Calculated properties

hydrogen interstitial (H_i) in a-In-Sn-Zn-O with In:Sn:Zn = 3:1:2, mean across samples by HSE06 (relaxed in HSE06) + transition-state theory with r2SCAN prefactors (remark: a learned potential made the glass; the activation energy is too high, to judge by measurements on In-Ga-Zn oxides) => activation energy of the defect's diffusivity at charge +1, 100 to 400 °C 1.08 eV
hydrogen interstitial (H_i) in a-In-Ga-Zn-O with In:Ga:Zn = 2:1:1, realization no. 6 of the 171-atom cell by r2SCAN + transition-state theory (remark: a learned potential made the glass; the activation energy is too high, to judge by measurements) => activation energy of the defect's diffusivity at charge +1, 100 to 400 °C 1.07 eV, log10 of the Arrhenius prefactor of the diffusivity in cm²/s for charge +1 between 100 and 400 °C -2.9
O vacancy in amorphous In–Ga–Zn–O with a cation ratio In:Ga:Zn of 2:1:2, realization no. 1 of the 161-atom cell by HSE06 (relaxed in HSE06) + transition-state theory with r2SCAN prefactors (remark: a learned potential made the glass; not checked against measurements; corrected for the glass's own relaxation) => activation energy of the defect's diffusivity at charge +2, 100 to 400 °C 1.52 eV, log10 of the Arrhenius prefactor of the diffusivity in cm²/s for charge +2 between 100 and 400 °C -0.1
H interstitial in amorphous In-Ga-O (In:Ga = 2:1), realization no. 3 of the 180-atom cell by HSE06 + transition-state theory with r2SCAN prefactors (remark: a learned potential made the glass; the activation energy is too high, to judge by measurements) => activation energy of the defect's diffusivity at charge +1, 100 to 400 °C 1.27 eV, log10 of the Arrhenius prefactor of the diffusivity in cm²/s for charge +1 between 100 and 400 °C -1.4